First-principles data

HSE06 on r2SCAN geometries run on reduced-density amorphous InGaZnO4 (ρ = 5.24 g cm⁻³), Zn atom (bonded to 5 O; 3.84 Å from the defect) at an O vacancy (charge +2; the missing O was bonded to 2 In, 1 Ga and 1 Zn; nearest metals Zn at 1.9 Å, Ga at 2.0 Å, In at 2.3 Å, In at 3.1 Å and In at 3.6 Å) (remark: such values missed their lab check; a learned potential made the glass; includes a lasting rearrangement of the glass) finished: quadrupole coupling C_Q of ⁶⁷Zn = 8.1 MHz